## ThZr6Ni7In3PbBi3 in R3
r2SCAN+rVV10 results
modulus of rigidity: 68 GPa
E: 171 GPa

## ZnAlPSe in R3m
r2SCAN results
modulus of rigidity: 41 GPa
E: 104 GPa

## orthorhombic cadmium tellurite (CdTeO3) in Pbca
r2SCAN results
modulus of rigidity: 20 GPa
E: 55 GPa

## hexagonal ScZrN2 in P63/mmc
r2SCAN results
modulus of rigidity: 158 GPa
E: 387 GPa